[transition-state theory on HSE06-D3(BJ)//r²SCAN+rVV10 with a ωB97M-V cluster correction] α-quartz SiO2(0001) with a geminal silanol density of 9.7 nm⁻², etch step (*O)2SiF2 + MeOH(g) → (*O)SiF2(OCH3) + *OH (MeOH breaking the Si-O back bond), 1.44 nm² surface cell (remark: r2SCAN+rVV10 missed its lab check on barriers; a higher saddle may lie on the way): base-10 logarithm of the reaction rate in s⁻¹ per unoccupied site, starting from the gaseous reactant at 1 Torr and 250 °C = -5.0, base-10 logarithm of the reaction rate in s⁻¹ per unoccupied site, starting from the gaseous reactant at 1 Torr and 600 °C = -2.5, log10 k (k in s⁻¹, reaction from the adsorbed state, 25 °C) = -10.4, log10 k (k in s⁻¹, reaction from the adsorbed state, 250 °C) = -1.1, log10 k (k in s⁻¹, reaction from the adsorbed state, 600 °C) = 3.9
[transition-state theory on rev-vdW-DF2//r²SCAN+rVV10] Si(100)(2×1)-H, one H atop each dimer atom, etch step (*Si)2(*SiH)SiH + HF(g) → (*Si)2SiHF + *SiH2 (HF breaking the Si-Si dimer bond), 1.18 nm² surface cell (remark: r2SCAN+rVV10 missed its lab check on barriers): log10 of the rate per vacant site in s⁻¹ for barrier crossing from the gas phase, 1 Torr and 25 °C = -17.0, log10 of the rate per vacant site in s⁻¹ for barrier crossing from the gas phase, 1 Torr and 250 °C = -8.3, log10 of the rate per vacant site in s⁻¹ for barrier crossing from the gas phase, 1 Torr and 600 °C = -3.5, log10 of the surface reaction rate constant in s⁻¹ at 25 °C, from the adsorbed state = -10.8, log10 of the surface reaction rate constant in s⁻¹ at 250 °C, from the adsorbed state = -0.9
[transition-state theory on r²SCAN+rVV10] clean Si(001)-2x1, reaction Ge2H6(g) → Ge2H5* + H* (dissociative adsorption) at the two atoms of one dimer (bare Ge and bare Ge), 2.36 nm² surface cell (remark: this method missed its lab check on barriers; a barrierless path may exist): log₁₀ of the rate of crossing the barrier from the gas, per free site, in s⁻¹, at p = 1 Torr and T = 400 °C = 2.1, log₁₀ of the rate of crossing the barrier from the gas, per free site, in s⁻¹, at p = 1 Torr and T = 600 °C = 1.9, log₁₀ of the rate of crossing the barrier from the gas, per free site, in s⁻¹, at p = 1 Torr and T = 800 °C = 1.9, log₁₀ of the rate of crossing the barrier from the gas, per free site, in s⁻¹, at p = 1 Torr and T = 1000 °C = 1.9, log10 of the surface reaction rate constant in s⁻¹, starting from the adsorbed state, at 400 °C = 8.1, log10 of the surface reaction rate constant in s⁻¹, starting from the adsorbed state, at 600 °C = 9.0